DFT results

DFT-HSE06 gives LiNdGeO4 (space group Pbcn, orthorhombic) (remark: 4f levels left out) a calculated min. direct gap of 6.10 eV.

DFT-r2SCAN gives Ba2BiSbO6 (space group Fm-3m, cubic) a m*_DOS (electrons) of 0.85 m_0, a conduction band effective density of states Nc at 300 K of 2e+19 cm^-3, a spacing of the two lowest CBs of 2.47 eV, a hole effective mass mh* of 0.68 m_0, a valence band DOS mass of 2.6 m_0 and an effective valence band density of states (300 K) of 1.1e+20 cm^-3.